Simulation summary

amorphous InGaZnO4 (cooled at 3 K/ps), Ga atom (neighbours O at 1.83, 1.86, 1.87 and 1.90 Å; nearest metal Zn at 3.16 Å; 2.92 Å from the defect) at interstitial H (charge +1; as a hydroxyl; nearest metals Ga at 2.4 Å, In at 2.6 Å, Zn at 2.7 Å, Zn at 2.7 Å and Ga at 2.9 Å) by r²SCAN ΔSCF (remark: not checked against measurements; a learned potential made the glass; without the cell's charged background, about 0.2 eV higher per unit of positive charge) → Ga 2p binding energy relative to the average for gallium in the defect-free film 0.09 eV
intermediate in the aqueous cleavage of the Si-O bond of Si(CH3)2(OH)-OSiH3 (a cluster model of a low-k organosilicate) by OH⁻, 3 further explicit waters, etchant at 1 mol/L, associative path; at this point: adduct by ωB97M-V/SMD//B3LYP-D4 → Si-O Wiberg bond order (bond to the leaving group) 0.42, net atomic charge of the silicon centre from intrinsic atomic orbitals 1.65 e, IAO charge on the leaving O -1.03 e
reaction C2* → 2 C* on Al-terminated θ-CuAl2(001) by rev-vdW-DF2 (remark: not checked against measurements) → ΔrE for separately adsorbed species 0.25 eV
aqueous cleavage of the Si-O bond of Si(OH)2-O in the ring Si(OH)2O(Si(OH)2O)3 (a cluster model of SiO2) by HF, 3 additional explicit H₂O, etchant at 1 mol L⁻¹, associative reaction path by PBE0-D3(BJ)/SMD//B3LYP-D4 (remark: this method missed its lab check) → Gibbs free energy of the product complex relative to the separated reactants at 25 °C -10.7 kJ/mol
SiCl(CH3)3 adsorbed on the Mo(110) surface by rev-vdW-DF2 → smallest bond length between Cl of the adsorbate and Mo of the surface 2.64 Å, maximum C-Si bond length within the adsorbate 1.87 Å, silicon–chlorine bond length in the adsorbate 2.16 Å
additional Sb atom in F-doped silica glass (SiOF) with 7% F, q = -1 e, Fermi level in mid-gap, arithmetic mean over the global-minimum sites of the cells by DD-PBE0 on r²SCAN geometries (remark: not checked against measurements; the glass is a bond-switching model) → dissolution energy with respect to a free Sb atom 3.56 eV
clean C54-TiSi2(001), surface Ti atom (bonded to 8 Si, and to S of the adsorbate; level with the adsorbate-free surface's top heavy atom) beside intact adsorbed EtSH, areal coverage of 0.64 per square nanometer by RPBE ΔSCF on r²SCAN+rVV10 geometries (remark: its lab check passed, but had no case like this; the thin slab distorts; the surface is metastable, as it has a lower form; its calibration, in a metal, may not carry over) → binding energy Eb of the titanium 2p3/2 level with respect to the Fermi energy after calibration to one experimental line 453.86 eV
bare W(110), reaction HfCl4 → HfCl3* + Cl* at a full inhibitor layer of p-toluidine (bound by toluidine → C7H8N* + ½ H2; 2.0 per nm²), 1.48 nm² cell by r²SCAN+rVV10 (remark: not checked against measurements) → reaction energy with the products still adsorbed, referenced to the separated reactants -0.81 eV
bare (0001) surface of α-Al2O3, surface Al atom (bonded to 5 O; 0.6 Å below the adsorbate-free surface's top heavy atom) beside reacted ZnEt2 (split into C2H5Zn (on O) and C2H5 (on Al)), areal coverage of 0.73 per square nanometer by r²SCAN ΔSCF on r²SCAN+rVV10 geometries (remark: its lab check passed, but had no case like this; its calibration, in a metal, may not carry over; other products may be lower) → aluminum 2p3/2 ionisation energy referred to the adsorbate-free surface's vacuum level after calibration against a single measured line 78.57 eV
loss of a C atom from CH2C(C)O* to the Rh(111) surface, leaving CH2CO* + C* by rev-vdW-DF2 → C–C separation in the transition state of the bond undergoing scission 1.99 Å, magnitude of the imaginary vibrational wavenumber at the saddle point, slab kept rigid 301 cm⁻¹, Bader charge on the adsorbate in the transition state (net) -0.48 e, ZPE(TS) − ZPE(reactant state) -0.08 eV
O-vacancy defect in an a-In-Zn-O film composition of In:Zn = 5:1 (atomic), mean of the values at the individual sites by HISS (remark: a learned potential made the glass; not checked against measurements) → lowest vacancy hopping barrier for a single hop in the +2 charge state 0.61 eV
an isolated pair of neutral As and Kr atoms, lowest electronic state found, the interaction energy over the bare nuclei's repulsion by scalar-relativistic r²SCAN (remark: not checked against measurements) → V(r)/[Z₁Z₂e²/(4πε₀r)] at a separation of 0.3 Å 0.135, V(r)/[Z₁Z₂e²/(4πε₀r)] at a separation of 0.35 Å 0.106, V(r)/[Z₁Z₂e²/(4πε₀r)] at a separation of 0.4 Å 0.0846, V(r)/[Z₁Z₂e²/(4πε₀r)] at a separation of 0.45 Å 0.0678, V(r)/[Z₁Z₂e²/(4πε₀r)] at a separation of 0.5 Å 0.0553, V(r)/[Z₁Z₂e²/(4πε₀r)] at a separation of 0.6 Å 0.0378
reaction CO2* → CO* + O* on Al-terminated RuAl(100) precovered with 16.7 O per nm², lateral cell area: 1.07 nm² by rev-vdW-DF2 (remark: this method missed its lab check on clean surfaces' barriers; the layer has a lower arrangement that the search missed; the surface itself rearranges; the layer rearranges into a lower form than its reference; a reactant or product has no intact minimum) → transition-state energy referenced to the vapor-phase reactant -1.42 eV, transition-state energy relative to that on the clean surface, both referenced to the gas phase -0.71 eV
dissociative electron attachment to gas-phase GaH yielding H⁻ and Ga by PBE0-D3(BJ)//ωB97X-D3(BJ) (remark: not checked against measurements) → thermodynamic threshold energy at 0 K 2.10 eV
the gas-phase reaction Mo(NtBu)2Cl2 → Mo(NtBu)2Cl + Cl by ωB97M(2)//PBE0-D3(BJ) → bond dissociation enthalpy (BDE) at 298 K 415.1 kJ/mol
added oxygen atom in amorphous TaC, one structural model, bottleneck (highest saddle) of the easiest percolating pathway, distances to Ta: 1.96, 1.99, 2.05 Å, zero-point energy neglected by r2SCAN (remark: not checked against measurements; for H in metallic glasses such barriers are mostly above the measured ones; a learned potential made the glass) → permeation activation energy EP per atom relative to O2 gas in its triplet state -0.83 eV, activation energy of the diffusion coefficient 2.97 eV
short-circuited metal-ferroelectric-metal capacitor of P4mm BaTiO3(001) with RuO2-terminated SrRuO3(001) as the metal, 17 cation planes thick, ending in BaO, cubic perovskite SrRuO3 strained to fit the film, abrupt single-domain model, with Ca in place of all the outermost cations at its top interface, polarized away from the top interface by HSE06 band edges on the r²SCAN+rVV10 line-up (remark: this method missed its lab check; sensitive to spin; a band edge is near the Fermi level in r2SCAN+rVV10, so carriers may spill into the film) → electron injection barrier at the electrode from which the polarization points away 1.45 eV, Schottky barrier for electrons ΦBn (P toward the contact) 0.69 eV, hole injection barrier at the electrode from which the polarization points away 1.86 eV, Schottky barrier for holes ΦBp (P toward the contact) 2.62 eV
gas-phase dissociative electron attachment e⁻ + SbMe2(SMe) → SbMe2 + SMe⁻ by B2GP-PLYP-D3(BJ)//ωB97X-D3(BJ) (remark: not checked against measurements) → thermodynamic threshold energy at 0 K 0.81 eV
vacuum-separated HfO2 (111) slab containing 5 cation planes and constructed from the nonpolar orthorhombic structure (space group Pbcn), Miller indices referred to a 4.9 × 5.7 × 5.2 Å cell, 2 H2O adsorbed per 48 Å² surface cell on each side by PBEsol on r²SCAN+rVV10 geometries (remark: not checked against measurements; sensitive to the arrangement of H) → magnitude of the vacuum potential step across the slab 0.00 eV
monoclinic gallium oxide, Ta-on-Ga substitution, q = +2 defects on Ga(oct) sites at 1E20/cm³, excl. free-carrier scattering by r²SCAN + T-matrix and Boltzmann transport (remark: this method missed its lab check on dopants that give free carriers; the defect's scattering is probably a little low; the longest shear waves are probably too slow) → mean phonon-defect scattering rate at 1 THz (force-constant perturbation only) 0.54 ns⁻¹
gaseous NbO(NH2)3, name: triamidooxoniobium by PBE0-D3(BJ)//ωB97X-D3(BJ) (remark: not checked against measurements; a structure keeps a stray imaginary mode) → vertical IP 8.62 eV, adiabatic ionization energy 8.60 eV, electron affinity (adiabatic) 0.01 eV
the C54 TiSi2(001) / 4 atomic planes of hcp Ru(0001) / C54 TiSi2(001) junction, listed from the bottom up, matched at 1:3:1 surface cells, strained by up to 1.4%, close-packed rows parallel, with a the shortest axis and c the longest by r2SCAN (remark: an idealized interface) → interlayer spacing (between the Ru and the upper TiSi2) 2.06 Å, d_min(Ru–Si) across the Ru/upper TiSi2 interface 2.36 Å, d_min(Ru–Ti) across the Ru/upper TiSi2 interface 2.58 Å
HfZrO4 (Pc), F on O's site next to a vacancy of Hf, polar orthorhombic phase, Hf and Zr in alternate (001) planes, charge -3, on the O site with 2 Hf at 2.04 to 2.13 Å and 1 Zr at 2.17 Å, atom: F with 1 Hf at 2.14 Å, 1 Zr at 2.16 Å and 3 O at 2.46 to 2.76 Å, part of the defect by HSE06 ΔSCF on r²SCAN geometries (remark: such values missed their lab check, which had only other elements) → F 1s BE shift referenced to the fluorine-on-oxygen defect with charge +1 -1.83 eV
amorphous gallium zinc oxide (Ga:Zn = 2:1 in atomic ratio) with interstitial hydrogen, simulation cell of 168 atoms, sample ID 5 by HSE06 + transition-state theory with r²SCAN prefactors (remark: a learned potential made the glass; the activation energy is too high, to judge by measurements) → activation energy Ea for diffusion of the defect with charge +1 between 100 and 400 °C 1.09 eV, log10 D0 (cm²/s), q = +1, 100–400 °C -2.4